{"formula": "C", "sg": "Fd-3m", "case": "Al migration by the interstitial mechanism, diamond-cubic, charge +1", "xc": "HSE06", "migration barrier in all three dimensions [eV]": 0.58}
{"formula": "monoclinic LaHo3S6 (lanthanum holmium sulfide)", "sg": "No. 11", "case": "neutral vacant lanthanum site (VLa), La-rich", "xc": "r²SCAN", "formation energy E_f [eV]": 8.94}
{"formula": "monoclinic HfO2", "sg": "No. 14", "case": "complex of substitutional titanium on the hafnium site and substitutional nitrogen on the oxygen site (TiHf–NO)", "xc": "HSE06", "binding energy Eb for (N_{O}-Ti_{Hf})⁺² from N_{O}⁺² + Ti_{Hf}⁰ (positive means attraction) [eV]": 0.73, "binding energy Eb for (N_{O}-Ti_{Hf})⁻¹ from N_{O}⁻¹ + Ti_{Hf}⁰ (positive means attraction) [eV]": 0.17, "binding energy Eb for (N_{O}-Ti_{Hf})⁻² from N_{O}⁻¹ + Ti_{Hf}⁻¹ (positive means attraction) [eV]": -0.35, "binding energy Eb for (N_{O}-Ti_{Hf})⁻³ from N_{O}⁻¹ + Ti_{Hf}⁻² (positive means attraction) [eV]": -0.64}
{"formula": "BiPaSe4", "sg": "P2/m", "xc": "r2SCAN+rVV10", "χ (monolayer) [eV]": 4.91, "monolayer thickness between outermost atomic centers [Å]": 3.14, "single-layer strain on separation from the parent crystal [%]": 0.0, "interlayer d-spacing of the bulk [Å]": 6.15, "d_min (interlayer, atom to atom) [Å]": 3.74}
{"formula": "monoclinic AgCuGa2Se2Te2", "sg": "No. 5", "case": "vacant copper site (VCu), in the growth that favours it most", "xc": "r2SCAN+rVV10 with HSE06 band edges", "formation energy for EF in the middle of the band gap [eV]": -0.21}
{"formula": "Co0.233Ru0.767Ga", "sg": "Pm-3m", "case": "random alloy", "xc": "r²SCAN", "ΔHf [eV/atom]": -0.29}
{"formula": "Si", "case": "complex of gallium on a lattice site and boron on a lattice site (GaSi–BSi)", "xc": "HSE06", "remark": "another spin is within 0.1 eV", "total magnetic moment in charge state 0 [μB]": 0}
{"formula": "monoclinic Pt2SnS6 (platinum tin sulfide)", "sg": "No. 12", "case": "substitutional aluminum on the tin site (AlSn)", "xc": "r2SCAN+rVV10 with HSE06 band edges", "remark": "further charges may be stable", "number of unpaired spins in charge state 0": 1, "number of unpaired spins in charge state -1": 0.00}
{"formula": "Cu2MgSiTe4", "sg": "I-42m", "case": "(110) surface, ending in half a plane of Cu over Te, from the bulk band edges", "xc": "HSE06", "E_vac − E_VBM [eV]": 5.67}
{"formula": "Mg0.75Cd0.25GeAs2", "sg": "No. 122", "case": "chemically disordered alloy", "xc": "HSE06", "calculated energy gap [eV]": 1.29}
{"formula": "trigonal BaSrAs (barium strontium arsenide)", "sg": "No. 156", "xc": "r2SCAN+rVV10", "ΔHf [eV/atom]": -1.05}
{"formula": "trigonal SrZn2F6 (strontium zinc fluoride)", "sg": "No. 162", "case": "(11-20) slab, top layer 2 F, then F", "xc": "r²SCAN", "occupied surface-state level above the bulk VBM [eV]": 0.43, "isotropic surface stress f (tensile positive) [N/m]": 0.5}